Calculated properties

formula	symmetry	case	theory	average Hubbard interaction ⟨U⟩ by the linear-response (LR) method [eV]	mean extended Hubbard parameter V for metal–ligand pairs (linear response) [eV]	d character of the VBM (PBEsol+U+V) [%]
CsFeGe2O6	I4_1/a	element: Fe	PBEsol+U+V	6.44	1.64	8
NiMnO2	R-3m	element: Mn	PBEsol+U+V	6.07	0.59	28